Simulation summary

| Crystal | Symmetry | System | Functional | Remark | Result |
|---|---|---|---|---|---|
| Mg₂Pt₉Zr | P4/mmm | zinc incorporated on the platinum sublattice (Zn_Pt) (site 1 of 4), 1 in every 18 substituted | hybrid DFT (HSE06) | - | DOS near E_F (about ±0.4 eV) 0.468 states/eV per atom |
| KOsOCl4 | - | Rb substituting for K in a sheet, 1 in 4 | DFT (r2SCAN) | - | DOS near E_F (about ±0.4 eV) 0.472 states/eV per atom; spin polarization near E_F -42.63 %; maximum site-projected spin moment 0.302 μ_B |
| BiGaSr | Pnma | neutral gallium-on-bismuth antisite (Ga_Bi), 24-atom host supercell | DFT (PBEsol) | - | DOS near E_F (about ±0.4 eV) 0.298 states/eV per atom |
| Pt₂Se₅Te₃Ti₂ | P3m1 | - | MGGAC | - | DOS near E_F (about ±0.4 eV) 0.385 states/eV per atom; spin polarization near E_F 18.59 %; maximum site-projected spin moment 0.191 μ_B |
| C₅Ta₄V₅W | P3m1 | - | DFT (PBEsol) | - | DOS near E_F (about ±0.4 eV) 0.466 states/eV per atom |
| Zr4MoIn3 | P4/mmm | neutral In vacancy (12-fold site), 32-atom cell | DFT (PBEsol) | - | DOS near E_F (about ±0.4 eV) 0.672 states/eV per atom |
| MgNi₂O₄ | C2/m | neutral fluorine interstitial (Fᵢ), 28-atom host supercell | hybrid DFT (HSE06) | - | DOS near E_F (about ±0.4 eV) 0.002 states/eV per atom; total spin moment m_s of the cell 7 μ_B; maximum site-projected spin moment 0.907 μ_B |
| MgO₆RhSr₂ | R3̄ | europium incorporated on the strontium sublattice (Eu_Sr), 1 in every 6 substituted | DFT (PBEsol) | not the ground state; doubtful | DOS near E_F (about ±0.4 eV) 0.615 states/eV per atom; spin polarization near E_F 30.89 %; total spin moment m_s of the cell 8.992 μ_B; maximum site-projected spin moment 6.158 μ_B |
| C₅Hf₂MoTi₂ | R3̄m | zirconium incorporated on the hafnium sublattice (Zr_Hf), 1 in every 8 substituted | HISS | - | DOS near E_F (about ±0.4 eV) 0.154 states/eV per atom |
| Mn5Si3-type Si₃Zr₅ | - | chromium incorporated on the zirconium sublattice (Cr_Zr) (8-fold site), 1 in every 20 substituted | r²SCAN+rVV10 | - | DOS near E_F (about ±0.4 eV) 0.522 states/eV per atom |
| Ir₂NbTiY | I4̄m2 | platinum incorporated on the iridium sublattice (Pt_Ir), 1 in every 10 substituted | DFT (r2SCAN) | - | DOS near E_F (about ±0.4 eV) 0.637 states/eV per atom |
| TaTi4C5 | I4/m | neutral Ti vacancy, 30-atom cell | hybrid DFT (HSE06) | - | DOS near E_F (about ±0.4 eV) 0.211 states/eV per atom |
| Y5Hf3As8 | R-3m | - | DFT (PBEsol) | - | DOS near E_F (about ±0.4 eV) 0.310 states/eV per atom |
| tetragonal CoMoO₆Sr₂ | - | calcium incorporated on the strontium sublattice (Ca_Sr), 1 in every 6 substituted | DFT (PBEsol) | not the ground state | DOS near E_F (about ±0.4 eV) 0.340 states/eV per atom; spin polarization near E_F -72.00 %; total spin moment m_s of the cell 9 μ_B; maximum site-projected spin moment 2.568 μ_B |
| PPt₅Tl | P4/mmm | - | optPBE-vdW | - | DOS near E_F (about ±0.4 eV) 0.265 states/eV per atom |
| CoNi2Sn4 | R-3m | - | hybrid DFT (HSE06) | - | DOS near E_F (about ±0.4 eV) 0.360 states/eV per atom |
| FeHf₂Ir | P4/mmm | neutral iron-on-iridium antisite (Fe_Ir), 32-atom host supercell | MS-PBEl | - | DOS near E_F (about ±0.4 eV) 0.544 states/eV per atom; spin polarization near E_F 37.73 %; maximum site-projected spin moment 1.387 μ_B |
| NiPRh | P31m | selenium incorporated on the phosphorus sublattice (Se_P) (3-fold site), 1 in every 9 substituted | DFT (r2SCAN) | - | DOS near E_F (about ±0.4 eV) 0.392 states/eV per atom |
| Ca₂InZn₂ | P4/mbm | lead incorporated on the indium sublattice (Pb_In), 1 in every 6 substituted | r²SCAN+SOC | - | DOS near E_F (about ±0.4 eV) 0.545 states/eV per atom |
| NiPdSnZr | F4̄3m | neutral zirconium vacancy (V_Zr), 32-atom host supercell | hybrid DFT (HSE06) | - | DOS near E_F (about ±0.4 eV) 0.352 states/eV per atom |
| Pd₆PtRh | P4/mmm | neutral palladium vacancy (V_Pd) (next to 8 Pd and 4 Pt), 32-atom host supercell | AM05 | - | DOS near E_F (about ±0.4 eV) 1.709 states/eV per atom |
| Al₆Cu₃Ni₂Pt | I4mm | indium incorporated on the aluminum sublattice (In_Al) (next to 6 Al, 2 Cu, 4 Ni and 2 Pt), dopant: In, 4.17% | DFT (LDA) | - | DOS near E_F (about ±0.4 eV) 0.280 states/eV per atom |
| AgO₃Ru | Pmmm | neutral oxygen interstitial (Oᵢ), 30-atom host supercell | hybrid DFT (HSE06) | - | DOS near E_F (about ±0.4 eV) 0.279 states/eV per atom |
| AgSc₂Zr₂ | I4/mmm | neutral silver vacancy (V_Ag), 25-atom host supercell | DFT (r2SCAN) | - | DOS near E_F (about ±0.4 eV) 1.259 states/eV per atom |
| S₅SeTaW₂ | Cm | phosphorus incorporated on the sulfur sublattice (P_S) (site 3 of 3), dopant: P, 20% | r²SCAN+D3(BJ) | - | DOS near E_F (about ±0.4 eV) 0.504 states/eV per atom |
| Zr2V3IrGa2 | Imm2 | - | mBEEF | - | DOS near E_F (about ±0.4 eV) 0.941 states/eV per atom; spin polarization near E_F 11.05 %; maximum site-projected spin moment 2.201 μ_B |
| Mo₄N₈RuTi₃ | Cm | neutral nitrogen vacancy (V_N) (site 6 of 8), 32-atom host supercell | DFT (PBEsol) | - | DOS near E_F (about ±0.4 eV) 0.357 states/eV per atom |
| C₈Hf₃NbTa₄ | P2/m | bismuth incorporated on the tantalum sublattice (Bi_Ta) (site 1 of 3), 1 in every 8 substituted | MS1 | - | DOS near E_F (about ±0.4 eV) 0.238 states/eV per atom |
| AuInNi₂ | P4/mmm | neutral indium-on-gold antisite (In_Au), 32-atom host supercell | DFT (PBEsol) | doubtful: the average over energy may be far from the value at the Fermi level itself, and can even change the other way | DOS near E_F (about ±0.4 eV) 0.450 states/eV per atom |
| La3Co2Ni4 | C2/m | - | DFT (PBEsol) | - | DOS near E_F (about ±0.4 eV) 0.908 states/eV per atom |
| AuCs₂O₄Pd | Amm2 | neutral palladium vacancy (V_Pd), 32-atom host supercell | hybrid DFT (HSE06) | - | DOS near E_F (about ±0.4 eV) 0.394 states/eV per atom |
| IrSc₃Te₂Y₃ | P31m | neutral scandium vacancy (V_Sc), 27-atom host supercell | BLYP | - | DOS near E_F (about ±0.4 eV) 0.904 states/eV per atom |